First-principles data

formula & case & theory & remark & result \\
\hline
clean Si(111)-(2×2) adatom–rest-atom surface & C atom (in C2H4O2; bonded to 3 H and C) of reacted acetic acid (inserted into a surface Si-Si bond), surface coverage 0.65 nm⁻² & PBEsol ΔSCF on r²SCAN+rVV10 geometries & the real surface's full reconstruction is left out; other products may be lower & core-level C 1s binding energy (from the vacuum level of the adsorbate-free surface, calibrated to one measured line) 289.01 eV \\
aluminum nitride & Y(Al)-Zr(Al) pair, charge -1, spin 1, about Cs symmetry, nucleus: Al with 4 N at 1.86 to 1.89 Å, 2.91 Å from the atom with the most spin, mean of 2 alike & PBEsol on HSE06 geometries & sensitive to the k-mesh & net spin on the atom (in its Voronoi cell) 0.062 electrons \\